Simulation summary

When a (10$\bar{1}$0)-oriented indium nitride surface (15.5 Å film) is calculated with DFT-PBE, the VBM depth below vacuum is 5.14 eV.
We ran SevenNet-0 (machine-learned potential) on Al$_{4}$SiO$_{8}$ (C2/m) and found that its volume per atom is 9.8 Å³/atom.